Calculated properties

At the r2SCAN+rVV10 with HSE06 band edges level, R3m CsGeI3(11-20) on P41212 SiO2(100) shows a valence offset (film less substrate) of 5.21 eV and a conduction offset (film less substrate) of -1.28 eV. According to r2SCAN+rVV10 with HSE06 band edges, a trigonal HfS2(0001)/rhombohedral Sb2Te3(0001) stack has a valence offset (film less substrate) of -1.82 eV and a conduction offset (film less substrate) of -0.185 eV. At the r2SCAN+rVV10 with HSE06 band edges level, a tetragonal Ba2ZnN2(110)/trigonal SiO2(10-10) stack shows a valence offset (film less substrate) of 3.44 eV and a conduction offset (film less substrate) of -3.24 eV. According to r2SCAN+rVV10 with HSE06 band edges, a cubic KCl(100)/rhombohedral AlF3(01-12) stack has a valence offset (film less substrate) of 4.58 eV and a conduction offset (film less substrate) of 0.426 eV. According to r2SCAN+rVV10 with HSE06 band edges, an orthorhombic AlTaO4(010)/tetragonal MgF2(100) stack, coincidence cell 2 has a valence offset (film less substrate) of 3.16 eV and a conduction offset (film less substrate) of -1.49 eV. At the r2SCAN+rVV10 with HSE06 band edges level, an orthorhombic Ca3SiO(110)/hexagonal BN(0001) stack shows a valence offset (film less substrate) of 4.36 eV and a conduction offset (film less substrate) of -0.607 eV. According to r2SCAN+rVV10 with HSE06 band edges, a tetragonal Ga2AsP(100) [zincblende (110)]/orthorhombic InGaN2(100) [wurtzite (11-20)] stack has a valence offset (film less substrate) of 0.806 eV and a conduction offset (film less substrate) of 0.971 eV. According to r2SCAN+rVV10 with HSE06 band edges, a tetragonal InGaSb2(100) [zincblende (110)]/rhombohedral CaCN2(01-12) stack has a valence offset (film less substrate) of 1.88 eV and a conduction offset (film less substrate) of -2.86 eV.